DFT results

We ran LDA on the (110) face of As1 Cu1 Zn1 (F-43m) (film thickness 4.1 Å) (remark: doubtful: it includes the strain energy of another functional's geometry) and found that its surface energy σ is 0.74 J m-2.

When the (11-20) face of Ba2 Li2 P1 Sb1 (P-6m2) (film thickness 9.4 Å) is calculated with r²SCAN+D4 (remark: doubtful: it includes the strain energy of another functional's geometry), the surface energy σ is 0.71 J m-2.

When the (001) face of Co1 Si2 Zr2 (C2/m) (film thickness 8.2 Å) is calculated with WC (remark: doubtful: it includes the strain energy of another functional's geometry), the surface energy σ is 2.23 J m-2.

We ran HSE06 on the (010) face of Ca3 Ga2 Ge2 (Immm) (film thickness 4.4 Å) (remark: doubtful: it includes the strain energy of another functional's geometry) and found that its surface energy σ is 0.92 J m-2.

We ran r²SCAN+SOC on the (010) surface of Bi2AsS2 (C2/m) (8.1 Å film) (remark: doubtful: it includes the strain energy of another functional's geometry) and found that its surface energy σ is 0.52 J m-2.

We ran GAM on the (11-20) face of Be1 Hf1 Si1 (P63/mmc) (film thickness 7.4 Å) and found that its surface energy σ is 2.97 J m-2.

When the (100) face of Al2 Rh2 Sr1 (P4/nmm) (film thickness 6.5 Å) is calculated with r2SCAN, the surface energy σ is 1.35 J m-2.

We ran PBEsol on the (110) face of Al2 Mn1 Ti1 (P4/mmm) (film thickness 3.9 Å) and found that its surface energy σ is 1.97 J m-2.

When the (010) surface of SrSnS2 (P21/m) (10.4 Å film) is calculated with PBEsol, the surface energy σ is 0.66 J m-2.

When the (100) face of O8 U3 (Cmmm) (film thickness 3.5 Å) is calculated with PBEsol+U (remark: doubtful: it includes the strain energy of another functional's geometry), the surface energy σ is 0.60 J m-2.

When the (10-10) face of Ge2 Pd6 S1 (P-62m) (film thickness 6.0 Å) is calculated with PBEsol, the surface energy σ is 1.54 J m-2.

When the (11-20) face of Al3 As2 In1 Sb2 (P3m1) (film thickness 8.5 Å) is calculated with HSE03 (remark: doubtful: it includes the strain energy of another functional's geometry), the surface energy σ is 0.42 J m-2.